First-principles data

Compound	Space group	Theory	Remark	Enthalpy of formation [eV per atom]
Ca2SiTe4	P2_1/m, monoclinic	vdW-DF-C09	doubtful: it includes the strain energy of another functional's geometry	-0.90
CrMoFe2As4	Pm, monoclinic	r2SCAN	-	-0.18